DFT results

| Formula | Symmetry | Functional | Result |
|---|---|---|---|
| K2NaAlP2 | Ibam | r2SCAN+rVV10 shifted to the HSE06 gap | refractive index at 589 nm (along a) 2.58; refractive index at 589 nm (along b) 2.58; refractive index at 589 nm (along c) 2.67 |
| CaGa2 | P63/mmc | DFT (r2SCAN) | states at the Fermi level 0.092 per eV per atom |
| NaTlTiF6 | P312 | r2SCAN shifted to the HSE06 gap | refractive index at long wavelengths 1.57; electronic permittivity 2.46; refractive index at 589 nm 1.59; birefringence at long wavelengths 0.005; birefringence at 589 nm 0.007; Abbe number 34 |
| Ni2Pt3Ag | P4/mmm | DFT (r2SCAN) | mean Bader basin volume (Ni) 9.7 Å³; mean Bader basin volume (Pt) 16.9 Å³; mean Bader basin volume (Ag) 14.7 Å³ |
| ZrTi3Mn2 | P4/mmm | DFT (r2SCAN) | formation energy 0.0 eV per atom |
| ZnFeSnO4 | Imma | r2SCAN+U | elastic constant (C11) 221 GPa; elastic constant (C12) 92.2 GPa; elastic constant (C13) 124 GPa; elastic constant (C22) 311 GPa; elastic constant (C23) 130 GPa; elastic constant (C33) 223 GPa |
| Na2PrErTe4 | P2/m | r2SCAN+rVV10 | distance to the next valence band 0.00 eV |
| TaWMn4 | P-3m1 | DFT (r2SCAN) | nearest neighbours (Mn–Mn) 2.37 Å; nearest neighbours (W–Mn) 2.81 Å; nearest neighbours (Ta–Mn) 2.83 Å |
| C4H11BBrF4N | P21/m | r2SCAN+rVV10 | elastic constant (C11) 24.9 GPa; elastic constant (C12) 13.4 GPa; elastic constant (C13) 11.5 GPa; elastic constant (C22) 30.8 GPa; elastic constant (C23) 8.1 GPa; elastic constant (C33) 31.3 GPa |
| K3Li2RuF9 | P-3m1 | DFT (r2SCAN) | field gradient Vzz (Li) 0.178 ×10²¹ V/m²; field gradient's asymmetry (Li) 0.00; quadrupole coupling size (Li) 0.172 MHz; highest NQR line (Li) 0.086 MHz; field gradient Vzz (Ru) -25.3 ×10²¹ V/m²; field gradient's asymmetry (Ru) 0.00 |
| Li2NiPdCd2In2 | P-4m2 | DFT (r2SCAN) | absorption of a small sphere in water (400 to 700 nm) 20 μm²/μm³; absorption of a small sphere in water (700 to 1350 nm) 5.5 μm²/μm³ |
| Ca2NiP2 | C2/m | DFT (r2SCAN) | elastic constant (C44) 40.0 GPa; elastic constant (C55) 62.8 GPa; elastic constant (C66) 39.1 GPa; elastic constant (C15) -15.6 GPa; elastic constant (C25) 5.2 GPa; elastic constant (C35) -11.7 GPa |